When a Ga atom (bonded to 5 O; 3.75 Å from the defect) at interstitial H (charge -1; as H on metal; nearest metals Zn at 1.7 Å, Zn at 1.8 Å, Zn at 3.5 Å, Ga at 3.6 Å and In at 3.7 Å) in low-density amorphous InGaZnO4 (5.24 g/cm³) is calculated with r2SCAN (remark: not checked against measurements; a learned potential made the glass; usually not the lowest form at this charge; includes a lasting rearrangement of the glass; without the cell's charged background, about 0.2 eV higher per unit of positive charge; with the core hole its sign may differ), the Ga 1s binding energy shift without final-state effects, relative to the Ga average in the defect-free film is -0.15 eV and the initial-state ΔBE(Ga 1s) vs. the same atom without the defect is -0.15 eV.
We ran r2SCAN+rVV10 on the reaction C2H3O2* + H2 → AcOH + H* at a full inhibitor layer of acetic acid (bound by AcOH + OH* → C2H3O2* + H2O; 4.1 per nm²) on amorphous TiO2 with 4.1 OH per nm² (1.46 nm² cell) (remark: this method missed its lab check on layers' densities and losses; a higher saddle may lie on the way; one patch of a glass that a learned potential made) and found that its energy barrier with respect to the adsorbed state is 1.75 eV and its TS energy relative to separated reactants is 1.67 eV.
When O interstitial near the amorphous Al2O3/amorphous InGa3Zn2O8 interface (0.9 Å into the amorphous InGa3Zn2O8 from interface 2, bonded to 1 Al + 1 In + 1 O at charge +2, bonded to 1 Ga + 1 In + 1 Zn at charge -2) is calculated with HSE06 (remark: one site in one model; a metastable level; the glass itself may hold the carrier; includes a wider rearrangement of the stack; the defect moves or rebonds away from this site; not converged with the cell's size; its depth differs with its charge; this method missed its lab check), the thermodynamic charge-state transition energy (0/-1) measured from the valence band top of amorphous InGa3Zn2O8 is 2.04 eV, the thermodynamic transition level (0/-1), energy below the conduction band minimum of amorphous InGa3Zn2O8 is 0.82 eV, the thermodynamic charge-state transition energy (0/-1) measured from the valence band top of amorphous Al2O3 is 1.66 eV and the thermodynamic transition level (0/-1), energy below the conduction band minimum of amorphous Al2O3 is 3.78 eV.
When the gas-phase reaction Si(CH3)3(N(CH3)2) + SiF(OSiH3)3 → SiF(CH3)3 + Si(OSiH3)3(N(CH3)2) (second reactant: a molecular model of a fluoride; surface modeled: silica) is calculated with r2SCAN-D4//ωB97X-D3(BJ) (remark: not checked against measurements), the enthalpy barrier at 298 K with respect to the free reactants on the singlet potential energy surface is 73.2 kJ/mol.
When the gas-phase DEA reaction InBr2I + e⁻ → InBr2⁻ + I is calculated with ωB97M-V//ωB97X-D3(BJ) (remark: not checked against measurements), the thermochemical threshold Eth(0 K) is -0.78 eV.
We ran a mean-field microkinetic model on r2SCAN+rVV10//rev-vdW-DF2 (worse than guessing on published processes) on the thermal ALD process for NiSi2 with NiCl2 as the first precursor and SiH3CH3 as the second reactant on Si-terminated NiSi2(111) (doses: 10 Pa for 2 s then 100 Pa for 10 s, with 5 s purges) (remark: this model missed its lab check; growth from the precursor alone may be false; some by-products' volatility is assumed; saturation is unsure, as dense layers rebuild the surface; self-limited growth, off the film's composition; not yet steady) and found that its net Ni GPC at 200 °C is 0.28 atoms/nm² and its net Si GPC at 200 °C is 0.13 atoms/nm².
We ran r2SCAN+rVV10 on a free-standing (011) slab of polar orthorhombic (Pca21) Hf0.5Zr0.5O2 with 12 cation layers (spontaneous polarization along c, Hf and Zr on alternating atomic planes, 1 × 2 lateral cell, positive face gains and negative face loses 1 O²⁻ per 75 Å²) (remark: not checked against measurements) and found that its average bond distance in metal layer 1 counting from the positively polarised surface is 2.076 angstrom, its average bond distance in metal layer 2 counting from the positively polarised surface is 2.151 angstrom, its average bond distance in metal layer 3 counting from the positively polarised surface is 2.152 angstrom, its average bond distance in metal layer 4 counting from the positively polarised surface is 2.144 angstrom, its average bond distance in metal layer 5 counting from the positively polarised surface is 2.140 angstrom and its average bond distance in metal layer 6 counting from the positively polarised surface is 2.140 angstrom.
We ran ωB97M-V//PBE0-D3(BJ) on the gas-phase reaction SnH3(OiPr) → SnH3(OH) + propene (remark: not checked against measurements) and found that its one-step activation enthalpy at 298 K is 251.7 kJ/mol, its Gibbs activation energy of the one-step reaction at 298 K and 1 bar is 249 kJ/mol, its Gibbs activation energy of the one-step reaction at 500 K and 1 bar is 248 kJ/mol and its Gibbs activation energy of the one-step reaction at 700 K and 1 bar is 246 kJ/mol.
We ran scalar-relativistic CCSD(T) on the isolated neutral In–Ir diatomic system (lowest electronic state found, relative to the separated-atom limit) (remark: not checked against measurements) and found that its interatomic potential at 0.9 Å is 465.8 eV and its interatomic potential at 1 Å is 294.3 eV.
We ran optB88-vdW//r2SCAN+rVV10 on bis(cyclopentadienyl)ruthenium adsorbed on a full inhibitor layer of acetic acid (bound by AcOH → C2H3O2* + ½ H2; 6.7 per nm²) on bare Cu(111) (1.48 nm² cell) (remark: not checked against measurements) and found that its energy of molecular adsorption, with negative values meaning bound is -0.55 eV.
We ran transition-state theory on rev-vdW-DF2//r2SCAN+rVV10 on bis(acetylacetonato)dicarbonylruthenium adsorbed on a full inhibitor layer of (dimethylamino)trimethylsilane (bound by SiMe3(NMe2) → SiC5H14N* + ½ H2; 1.9 per nm²), less one molecule per cell, on clean (0001) facet of Ru (at a gas pressure of 10 Pa, in a 1.57 nm² simulation cell) (remark: not checked against measurements; with estimated vibrations) and found that its log10 of the equilibrium fractional coverage by the intact molecule at 250 °C, ignoring reactions is 0.0.
When bond scission in a free B(CF3)Cl2 molecule to form BCl2 and CF3 is calculated with B2GP-PLYP-D3(BJ)//ωB97X-D3(BJ) (remark: not checked against measurements), the bond cleavage energy at 0 K is 4.20 eV.
We ran harmonic transition-state theory on optB88-vdW//rev-vdW-DF2 on CH3N(ads) → CH3(ads) + N(ads) on Si-terminated Mo5Si3(110) (remark: the same calculation in rev-vdW-DF2 missed its lab check on barriers) and found that its log₁₀ of the forward rate constant kf (s⁻¹) at 200 °C is -9.4, its log₁₀ of the forward rate constant kf (s⁻¹) at 300 °C is -5.4, its log₁₀ of the forward rate constant kf (s⁻¹) at 400 °C is -2.5 and its log₁₀(k_−1/s⁻¹), reverse step, per site with θ = 1 for each reacting adsorbate, T = 300 °C is -4.5.
We ran RPBE//rev-vdW-DF2 on an adlayer of CH3C on the Al-terminated (100) surface of RuAl (surface cell area 1.07 nm²) (remark: not checked against measurements) and found that its E_form per adsorbate (mean, 7.4 nm⁻², reference states CH4(g), H2(g)) is 3.55 eV and its E_form per adsorbate (mean, 8.4 nm⁻², reference states CH4(g), H2(g)) is 3.61 eV.
We ran HISS on a Si dangling bond (two Si and one O back bonds) near the interface of Al-doped HfO2/SiO2/Si(001) (0.5 Å inside the Si from interface 4, where its bottom (001) surface meets SiO2) (remark: one site in one model; the same calculation in HSE06 failed its lab check) and found that its effective correlation energy U_eff at charge state 0 is 1.10 eV.
We ran r2SCAN+rVV10 on one Co atom on defect-free freestanding single-layer InSe (remark: not checked against measurements; a trap on the path costs more to leave) and found that its permeation barrier across the sheet, referenced to the landing site is 0.60 eV.
We ran r2SCAN-D4//ωB97X-D3(BJ) on gaseous RuBr(CO)2 (name: bromodicarbonylruthenium) (remark: not checked against measurements) and found that its IP_vert is 9.23 eV, its adiabatic ionisation potential (AIP) is 8.73 eV, its EA_vert is 2.46 eV, its adiabatic electron affinity is 2.73 eV and its anion VDE is 2.82 eV.
When the gas-phase dissociative ionization e⁻ + Hdmamp → (CH3)2NCHC(CH3)2OH + H⁺ + 2 e⁻ (parent molecule: 1-dimethylamino-2-methyl-2-propanol) is calculated with r2SCAN-D4//ωB97X-D3(BJ), the thermochemical threshold Eth(0 K) is 17.29 eV.
We ran HSE06 on F_i in ordered Ge0.25Si0.75 (P-4m2) (ordered alloy) (remark: a lower state may be missing; this method missed its lab check) and found that its max. stable charge state q is 1 e and its lower limit of the stable charge states is -1 e.
When Hf on Zn's site in wurtzite ZnO (P63mc) (charge +2, no free-carrier scattering, 1e20 defects/cm³, averaged over directions) is calculated with PBEsol (partly with r2SCAN force constants) + T-matrix and Boltzmann transport (remark: the same calculation in r2SCAN missed its lab check on dopants that give free carriers; the defect's scattering is probably a little low; the change in the bonds probably reaches beyond the atoms calculated), the lattice thermal conductivity κL at 300 K for a boundary mean free path of 20 nm is 8.19 W m-1 K-1, the lattice thermal conductivity κL at 300 K for a boundary mean free path of 100 nm is 13.6 W m-1 K-1 and the lattice thermal conductivity κL at 300 K for a boundary mean free path of 1000 nm is 19.1 W m-1 K-1.
We ran HSE06 on a nearest-neighbor Ge_Si–V_Si pair in beta-Si3N4 (charge -1, spin 1/2, about C1 symmetry, nucleus: Ge with 4 N at 1.80 to 1.87 Å, part of the defect, 3.73 Å from the atom with the most spin) (remark: the isotropic part lacks core polarization) and found that its ⁷³Ge A-tensor principal component with the smallest absolute value is 0.01 MHz, its principal HFCC A(⁷³Ge), intermediate in magnitude is 0.02 MHz and its ⁷³Ge A-tensor eigenvalue of largest magnitude is -0.12 MHz.
When an O atom (bonded to 3 Ga; 3.49 Å from the defect) at an O vacancy (charge +2; the missing O was bonded to 3 Ga; nearest metals Ga at 1.7 Å, Ga at 2.0 Å, Ga at 2.0 Å, Ga at 3.0 Å and Ga at 3.5 Å) in amorphous form of Ga2O3 is calculated with r2SCAN (remark: such values missed their lab check; a learned potential made the glass; includes a lasting rearrangement of the glass), the nuclear quadrupole coupling constant C_Q of ¹⁷O is 5.81 MHz and the asymmetry parameter η of the electric field gradient tensor is 0.69.
We ran LDA on r2SCAN+rVV10 geometries on a shorted capacitor of polar (Pca21) Hf0.5Zr0.5O2 (001) between Si-ended CoSi2(001) electrodes (8 cation planes thick, ordered alloy, fluorite-type CoSi2 strained to fit the film, abrupt single-domain model, polarization counted from cubic fluorite, with 1 O removed for each outermost cation at its top interface, at the bottom electrode) (remark: the same calculation in r2SCAN+rVV10 missed its lab check; the electrode is strained by up to 5.1%; includes any change in the interface's bonding) and found that its switching-induced shift of the electron injection barrier (P away from minus toward the electrode) is -0.21 eV.
We ran LDA on Be-doped rutile TiO2 with 1 Be replacing Ti and 2 interstitial H per 16 formula units (lowest-energy arrangement identified, unstressed, P1, a ≤ b in the ideal rutile setting, single-domain constant-strain response at 0 K) (remark: the same calculation in r2SCAN+rVV10 missed its lab check; the rutile cell is partly reconstructed; the rutile cell can't hold a distortion that may lower it; the cell is polar, so this may be a frozen ferroelectric's response; undoped rutile TiO2 comes out much too soft) and found that its orientationally averaged static dielectric constant is 113, its static κ along the a axis is 81.3, its total (electronic + ionic) dielectric constant along b is 92.4 and its static permittivity εc is 167.
We ran HSE06 on r2SCAN geometries on the (111) coherent twin boundary in GaSb (F-43m) (rotation twin, n = 2×10²⁰ cm⁻³) (remark: not checked against measurements; the cell has little or no gap) and found that its fault energy per unit area is 21.5 mJ/m².
When the reaction Rh(acac)(cod)(g) + 11/4 chd(g) → Rh(s) + 55/12 C6H6(g) + 2 CO(g) + 27/4 H2(g) (acac: acetylacetonate, chd: 1,3-cyclohexadiene, cod: 1,5-cyclooctadiene) is calculated with ωB97M(2) with measured sublimation enthalpies (remark: the same calculation in ωB97M-V missed its lab check), the ΔH_rxn(298 K) is 1.73 eV.
We ran DD-r2SCAN on P on Si's site in Si2N2O (Cmc21) (in its lowest form at each charge) (remark: not checked against measurements) and found that its lowest of the three principal elastic dipole components, charge +1, Fermi level pinned to the VBM (positive = lattice dilation) is -9.4 eV, its elastic dipole tensor, middle principal component, q = +1, EF at VBM, positive if the defect expands the lattice is -7.8 eV and its largest eigenvalue of the defect force-dipole tensor at charge +1, with the Fermi level at the valence band edge (positive when the defect expands the lattice) is -5.6 eV.
When gaseous Rh(OAc) (name: (acetato)rhodium) is calculated with ωB97X-D3(BJ), the centre-to-ligand Rh–O distance is 2.207 angstrom and the O–Rh–O interatomic angle is 60 degrees.
We ran transition-state theory with Eckart tunneling on PBE0-D3(BJ)//ωB97X-D3(BJ) on the vapor-phase abstraction reaction of MoI4 with hydrogen atoms producing MoI3 and HI (remark: not checked against measurements; in ωB97M-V at 300 °C it's limited by collisions, so only an upper bound; a lower saddle may exist; overstated, as the saddle lies below the reactants) and found that its log₁₀ of the second-order rate constant (cm³ molecule⁻¹ s⁻¹) in the infinite-pressure limit at 100 °C is -8.7, its log₁₀ of the second-order rate constant (cm³ molecule⁻¹ s⁻¹) in the infinite-pressure limit at 200 °C is -8.6, its log₁₀ of the second-order rate constant (cm³ molecule⁻¹ s⁻¹) in the infinite-pressure limit at 300 °C is -8.6 and its log₁₀ of the second-order rate constant (cm³ molecule⁻¹ s⁻¹) in the infinite-pressure limit at 400 °C is -8.5.
We ran a collision-limit estimate on ωB97M(2)//PBE0-D3(BJ) on the gas-phase reaction SnH3(OSiMe3) → SnH3 + OSiMe3 (remark: not checked against measurements) and found that its log₁₀ of the upper-bound high-pressure-limit rate coefficient in s⁻¹ at 200 °C is -26.4, its log₁₀ of the upper-bound high-pressure-limit rate coefficient in s⁻¹ at 300 °C is -18.6 and its log₁₀ of the upper-bound high-pressure-limit rate coefficient in s⁻¹ at 400 °C is -13.2.
We ran r2SCAN on LiAg (I41/amd) (r2SCAN structure) (remark: the lattice has imaginary phonons at 295 K in one or more functionals) and found that its ρλ along the a axis at constant λ is 10.7 ×10⁻¹⁶ Ω m², its resistivity–mean free path product for transport along c, constant-λ approximation is 11.0 ×10⁻¹⁶ Ω m² and its resistivity-mean free path product ρλ in the constant-λ approximation (from the orientationally averaged conductivity) is 10.8 ×10⁻¹⁶ Ω m².
We ran PBE0-D3(BJ)//ωB97X-D3(BJ) on gaseous BH2(tBu) (name: (tert-butyl)borane) and found that its IP_vert is 10.10 eV.